DFT results

## wurtzite AlN, germanium–oxygen defect pair (Ge_Al–O_N), charge -1, spin 1/2, about C1 symmetry, nucleus: Al with 4 N at 1.85 to 1.90 Å, 3.14 Å from the atom with the most spin
PBEsol on HSE06 geometries results
remark: this charge is never the stable one
²⁷Al CQ: 3.35 MHz
Voronoi spin population of the atom: 0.004 electrons

## sapphire (Al2O3), sodium dopant on an aluminum site, charge +1, spin 3/2, about C3 symmetry, nucleus: Al with 6 O at 1.78 to 2.03 Å, 1.96 Å from the atom with the most spin, mean of 3 alike
hybrid DFT (HSE06) results
remark: the ground state is unsure
²⁷Al CQ: 4.94 MHz
nuclear quadrupole coupling asymmetry η: 0.79
Voronoi spin population of the atom: -0.007 electrons
PAW-sphere s spin population of the atom: -0.002 electrons
local p-channel spin population (PAW-sphere projection): -0.003 electrons
integrated d spin density inside the atomic PAW sphere: -0.001 electrons